Q: What does r2SCAN+rVV10 give for a single Ag atom adsorbed on monolayer 1T-ZrS2 (remark: may depend on the cell and k-mesh)?
A: The d_min(adatom–S) at the lowest-energy adsorption site is 2.48 Å, the Δz from the clean surface's topmost atom, at the most stable binding site is 1.15 Å, the Bader charge q in the most favorable site is 0.50 e and the adatom local spin magnetic moment, magnitude, by Hirshfeld analysis at the energetically most favorable site is 0.00 Bohr magnetons.